At the DFT-r2SCAN level, C$_{2}$HfMo in #194 shows a misfit strain for the best symmetry-preserving match to AlN(0001) of 0.6 %, a minimum coincidence cell area A$_{min}$ on AlN(0001) for misfit up to 2% of 8 Å², a lattice mismatch strain with AlN(0001) for the best simple match that retains symmetry of 0.6 % and an in-plane strain for the best simple epitaxial match to (0001)-oriented AlN of 0.6 %.
According to r2SCAN+rVV10, Fe(100) on hexagonal Si$_{3}$N$_{4}$(10$\bar{1}$0) has a minimum distance across the interface d$_{min}$ of 1.91 Å and a dipole-induced potential shift at the interface of -2.18 eV.